DFT results

## Na2Zn2O3 (space group P21/c), (100) biaxial strain, ε = -1.2%
r²SCAN results
distance from zinc to the furthest atom in its first coordination sphere: 2.033 Å

## ZnPbO2 (space group P4mm)
GGA-PBE results
calculated direct band gap: 1.916 eV

## ordered W0.5Mo0.5Se2 (space group P-6m2), (0001) biaxial strain, ε = +1.5%
r²SCAN results
harmonic mean of the directional hole effective masses: 0.755 m0

## Au3La (space group Fm-3m), cell parameters taken from Mg3La
GGA-PBE results
⟨vF⟩: 7.263 10⁵ m/s

## Ba2TiPbO6 (space group P4/mmm), at 10 GPa
r²SCAN results
average volume per atom: 13.4 Å³/atom

## GePbC2 (space group P-6m2)
r²SCAN+rVV10 results
electron band mass: 0.13 m0

## L12 AgAu3 (space group Pm-3m), +1% biaxial strain in the (001) plane
GGA-PBEsol results
calculated band-gap energy: 0.00 eV

## Al6P2As3Sb (space group Cm)
GFN1-xTB (tight binding) results
average volume per atom: 22.0 Å³/atom